Task: estimate the RPBE//rev-vdW-DF2 result for AlH(CH₃)₂ on NiAl(110) (Al/Ni termination) precovered by 1,4-diisopropyl-1,4-diazabutadiene at 1.2 per nm² (1.64 nm² cell, iPr-dad: 1,4-diisopropyl-1,4-diazabutadiene) (remark: the same calculation in rev-vdW-DF2 missed its lab check on clean surfaces; the clean surface's cell may differ in width).
Answer: change in adsorption energy relative to the clean surface (positive = weaker binding) 0.31 eV

Task: estimate the transition-state theory on rev-vdW-DF2//r2SCAN+rVV10 result for the reaction O-H* + AlMeCl2 → O-AlCl2* + CH4 (first ligand exchange) on monoclinic HfO₂(-111) hydroxylated to 2.3 terminal OH/nm² and 2.3 bridging OH/nm² (in-plane supercell area of 1.31 nm²) (remark: r2SCAN+rVV10 missed its lab check on barriers; a barrierless path may exist).
Answer: base-10 log of the elementary-step rate constant, in s⁻¹, from the adsorbed initial state at 100 °C 3.5, base-10 log of the elementary-step rate constant, in s⁻¹, from the adsorbed initial state at 200 °C 5.4, base-10 log of the elementary-step rate constant, in s⁻¹, from the adsorbed initial state at 300 °C 6.7 and base-10 log of the elementary-step rate constant, in s⁻¹, from the adsorbed initial state at 400 °C 7.6